Simulation summary

scandium platinum silicide Sc3PtSi3 (space group No. 62) by Meep, on r2SCAN -> wire-grid extinction ratio (ER) at λ = 248 nm 33.3 dB, TM transmittance of the wire-grid polarizer at 248 nm 45 %
2H-FeAgO2, gap: G0W0, wavelength: 248, period: 100, width: 30, height: 150 by Meep, on r2SCAN+U with the gap of VASP's G0W0@r2SCAN -> wire-grid extinction ratio (ER) at λ = 248 nm 38.1 dB, TM transmittance of the wire-grid polarizer at 248 nm 43 %
UAlGe2 (space group P4/mmm) by Meep, on r2SCAN -> wire-grid extinction ratio (ER) at λ = 248 nm 31.0 dB, TM transmittance of the wire-grid polarizer at 248 nm 48 %
Tb5Ni2Sb (space group I4/mcm) by Meep, on r2SCAN+rVV10 -> wire-grid extinction ratio (ER) at λ = 248 nm 25.1 dB, TM transmittance of the wire-grid polarizer at 248 nm 45 %
Pu2Ir2Zn (space group Immm) by Meep, on r2SCAN -> wire-grid extinction ratio (ER) at λ = 248 nm 29.1 dB, TM transmittance of the wire-grid polarizer at 248 nm 49 %
scandium hafnium nitride Sc3Hf5N8 (space group No. 166) by Meep, on r2SCAN -> wire-grid extinction ratio (ER) at λ = 248 nm 19.9 dB, TM transmittance of the wire-grid polarizer at 248 nm 54 %
Ca2Sn3O8 (space group C2/m) by Meep, on r2SCAN with the gap of HSE06 -> wire-grid extinction ratio (ER) at λ = 248 nm 1.9 dB, TM transmittance of the wire-grid polarizer at 248 nm 92 %
Y-Cd-In compound Y6CdIn5 (space group No. 71) by Meep, on r2SCAN -> wire-grid extinction ratio (ER) at λ = 248 nm 19.2 dB, TM transmittance of the wire-grid polarizer at 248 nm 42 %